We ran DFT (r2SCAN) on a random alloy of Y1.5Sc0.5Si2O7 (C2/m) and found that its volume per atom is 12.6 Å^3/atom.
When the (11-20) surface of Ca1 O6 Sc2 Ti1 (R3, #146) (O termination above O and O, from the bulk band edges) is calculated with DFT (r2SCAN), the ionisation energy is 6.85 eV.
We ran r2SCAN+rVV10 on I6 Na2 Se1 (R-3, #148) and found that its E_exf per unit area is 13.2 meV Å⁻², its energy per atom required to isolate a layer from the bulk is 73 meV/atom and its monolayer ionization potential is 6.78 eV.
When a random alloy of Ga0.25In0.75TaO4 (P2/c) is calculated with DFT (r2SCAN), the mean Ga–O NN distance is 2.03 Å and the mean In–O NN distance is 2.16 Å.